Computed values

## Fe-Pt-Ni compound FePtNi<sub>6</sub> (#225)
PBE results
remark: without LO-TO splitting
ω<sub>max</sub>(Γ): 280 cm-1

## calcium zirconium lead silicide CaZrPb<sub>2</sub>Si<sub>2</sub> (#44)
PET-OMat-S (machine-learned potential) results
remark: without LO-TO splitting
ω<sub>max</sub>(Γ): 352 cm-1

## calcium titanium niobium oxide Ca<sub>2</sub>TiNbO<sub>6</sub> (#123)
SevenNet-l3i5 (machine-learned potential) results
remark: without LO-TO splitting
ω<sub>max</sub>(Γ): 639 cm-1

## La<sub>2</sub>Li<sub>2</sub>O<sub>10</sub>Si<sub>3</sub> (#139)
PBEsol results
remark: without LO-TO splitting
ω<sub>max</sub>(Γ): 1070 cm-1

## Ni-Cu-Al compound NiCuAl<sub>2</sub> (#123), +2% equibiaxial strain in (001)
PBE results
remark: without LO-TO splitting
ω<sub>max</sub>(Γ): 358 cm-1

## copper indium tungsten oxide CuInW<sub>2</sub>O<sub>8</sub> (#3)
SevenNet-0 (machine-learned potential) results
remark: without LO-TO splitting
ω<sub>max</sub>(Γ): 802 cm-1

## ordered Na<sub>0.5</sub>Li<sub>0.5</sub>Ta<sub>0.5</sub>Nb<sub>0.5</sub>O<sub>3</sub> (#146)
MACE-MPA-0+D3(BJ) (machine-learned potential) results
remark: without LO-TO splitting
ω<sub>max</sub>(Γ): 912 cm-1

## zirconium selenide ZrSe<sub>2</sub> (#164)
vdW-DF2 results
remark: without LO-TO splitting
ω<sub>max</sub>(Γ): 217 cm-1

## BiRuO3 (R3c)
PET-OMat-S (machine-learned potential) results
remark: without LO-TO splitting
ω<sub>max</sub>(Γ): 527 cm-1

## Fe-Co-Ni compound FeCoNi<sub>6</sub> (#166)
SevenNet-l3i5 (machine-learned potential) results
remark: without LO-TO splitting
ω<sub>max</sub>(Γ): 265 cm-1

## Al7P3Sb4 (Imm2)
PET-OMat-S (machine-learned potential) results
remark: without LO-TO splitting
ω<sub>max</sub>(Γ): 405 cm-1

## InGa4AlAs6 (R3)
PET-OMat-S+D3(BJ) (machine-learned potential) results
remark: without LO-TO splitting
ω<sub>max</sub>(Γ): 357 cm-1